DFT results

Calculations on the (10-10) surface of LiMg2 (space group P-3m1) (8.2 Å film) with GGA-PBE yield a calculated energy band gap of 0.00 eV.
Calculations on As1 Ga1 In3 P3 (space group Cm, no. 8) with GGA-PBE yield a mean atomic volume of 25.7 Å³/atom.
With PBE+D4, we obtain for the (11-20) surface of CsRbH2 (space group R-3m) (6.4 Å film) a calculated energy band gap of 1.77 eV.
Calculations on the (001) facet of Hf1 N3 Ti2 (space group Immm, no. 71) (film thickness 13.9 Å) with RPBE yield a work function Φ of 2.86 eV.
With LAK, we obtain for the (001) facet of I1 Li1 (space group Fm-3m, no. 225) (film thickness 11.8 Å) an electron affinity (EA) of 1.13 eV. Measurements on I1 Li1 (Fm-3m) find an electron affinity of 1.4 eV.
Calculations on a neutral vacancy on the aluminum sublattice (site 2 of 4) in Al7 Cu1 (space group C2/m, no. 12) (32-site supercell, μ_Cu at the Cu-rich limit) with GGA-PBEsol yield a formation enthalpy of 0.73 eV.
With GGA-PBE, we obtain for Y2Al5In (space group I4/mmm) a ρ of 4.375 g/cm3, an average nearest-neighbor distance of 3.055 Å, a unit-cell parameter a of 6.147 Å, a lattice parameter c of 8.590 Å, an average distance from Al to its 12 nearest neighbors of 3.061 Å and an average distance from In to its 12 nearest neighbors of 3.061 Å.
With r²SCAN, we obtain for the (11-20) surface of InGa2AlSb4 (space group R3m) (11.0 Å film) an electron affinity (EA) of 4.00 eV.
With GGA-PBEsol, we obtain for substitutional nitrogen on the oxygen site (site 3 of 6) in Mg1 O6 Zn5 (space group P3m1, no. 156) (16.7% N doping) a unit-cell parameter a of 3.230 Å, a lattice parameter c of 15.98 Å, an average distance from the dopant site to its 4 nearest neighbors of 2.014 Å and a relative change in volume per atom of 1.457 %.
Calculations on ordered Al0.5In0.5P (space group P-4m2, no. 115) with r²SCAN yield a ρ of 3.694 g/cm3, an average nearest-neighbor distance of 2.424 Å, an average distance from Al to its 4 nearest neighbors of 2.387 Å and an average distance from In to its 4 nearest neighbors of 2.536 Å.
Calculations on HfZrTi2O8 (space group C222) with WC yield a calculated energy band gap of 2.30 eV.
With PET-OMat-S (machine-learned potential), we obtain for Ni2Cu5 (space group C2/m) a ΔH_f of 0.01 eV atom⁻¹.
With GGA-PBEsol, we obtain for the (0001) facet of hcp Au (film thickness 7.3 Å) an average nearest-neighbor distance of 2.877 Å, a film thickness (nucleus to nucleus) of 4.817 Å and a minimum interatomic distance of 2.877 Å.
Calculations on Ga9 Nb1 Ta1 Zr1 (space group Cm, no. 8) with GGA-PBEsol yield a mean atomic volume of 16.0 Å³/atom.
With GGA-PBEsol, we obtain for the (110) facet of L21 NbNi2Al (film thickness 6.3 Å) a density of states within about 0.2 eV of the Fermi energy of 0.955 states/eV per atom.
With GGA-PBEsol, we obtain for the (11-20) facet of Au1 Cu1 Sn2 (space group P-3m1, no. 164) (film thickness 8.6 Å) (remark: doubtful: it includes the strain energy of another functional's geometry) a specific surface energy of 0.90 J/m².
With optB88-vdW, we obtain for a neutral Al vacancy (next to 1 As and 3 Bi) in GaAl3As3Bi (space group R3m) (32-atom cell) (remark: doubtful: the moment doesn't fit the electron count, so bands are partly filled on this k-mesh) a net spin magnetic moment per cell of 0.578 Bohr magnetons and a largest local magnetic moment (spin contribution) of 0.104 Bohr magnetons.
With GGA-PBE, we obtain for Sr substituting for Ca in CaPt5 (space group P6/mmm) (1 in 6) a density of states within about 0.4 eV of the Fermi energy of 0.664 states/eV per atom.
With GGA-PBE, we obtain for neutral interstitial potassium in Cl1 K1 (periodic cell with 32 atoms) (remark: doubtful: the moment doesn't fit the electron count, so bands are partly filled on this k-mesh) a calculated largest spacing between adjacent energy levels near the Fermi level of 4.925 eV and a calculated ε(lowest unoccupied) − ε(highest occupied) of 0.000 eV. Experimentally, undoped Cl1 K1 (Fm-3m) has a band gap of 8.4 eV (direct).
Calculations on I substituting for Se (site 1 of 7) in WMo3SSe7 (space group P3m1) (1 in 21) with PET-OMat-S+D3(BJ) (machine-learned potential) yield an energy of substitution of 0.97 eV.
Calculations on the neutral hydrogen interstitial in R8 Si (periodic cell with 32 atoms) with GGA-PBEsol yield a maximum displacement of a host atom from its unrelaxed position of 0.497 Å.
With DFT-LDA, we obtain for Al3 B2 In1 N6 (space group P1, no. 1) (remark: doubtful: the cells may differ in a second way, such as a distortion that only some of them made, so their differences needn't come from the stated change) a harmonic mean of the directional hole effective masses of 1.555 m₀.
With GGA-PBE, we obtain for the (100) facet of Co1 Mg1 O2 (space group Pmn2_1, no. 31) (film thickness 6.6 Å) (remark: not the ground state) an electron affinity (EA) of 3.80 eV.
Calculations on substitutional sulfur on the iodine site in gamma-CuI (substituted fraction x = 1/16) with GGA-PBE yield an energy of substitution of -0.09 eV.
With PET-OMAD-S (machine-learned potential), we obtain for Ga1 Sb1 a K_0 of 48 GPa. Measurements on it find a bulk modulus of 56.5 GPa.
With GGA-PBE, we obtain for a neutral Nb-on-Li antisite in ilmenite-type LiNbO3 (space group R-3) (40-atom cell) a calculated largest spacing between adjacent energy levels near the Fermi level of 2.713 eV and a calculated ε(lowest unoccupied) − ε(highest occupied) of 0.023 eV. Experimentally, undoped LiNbO3 (R3c) has an optical gap of 3.68 eV (direct, stoichiometric composition).
Calculations on V substituting for Zr in ZrPtSi (space group F-43m) (1 in 8) with GGA-PBE yield a unit-cell parameter a of 6.096 Å, an average distance from the dopant site to its 4 nearest neighbors of 2.546 Å and a relative change in volume per atom of -1.649 %.
With HSE, we obtain for Ge1 Si3 Sn2 (space group P3m1, no. 156) a calculated direct gap E_g,dir of 0.275 eV.
Calculations on the (010) facet of C2 Co1 Y1 (space group Amm2, no. 38) (film thickness 4.5 Å) with revPBE yield a work function Φ of 3.82 eV.
Calculations on Ge1 Mo3 Si5 (space group Fmm2, no. 42) with AM05 yield a density of states within about 0.4 eV of the Fermi energy of 0.135 states/eV per atom.
Calculations on ordered K2Se0.25S0.75 (space group Pm-3m, no. 221) with GGA-PBE yield a shear sound speed (polycrystalline) of 2.220 km s⁻¹ and a Debye temperature derived from elastic moduli of 223.6 K.
With BLYP, we obtain for the (110) surface of HfWCo (space group Fmmm) (6.4 Å film) a work function Φ of 3.50 eV.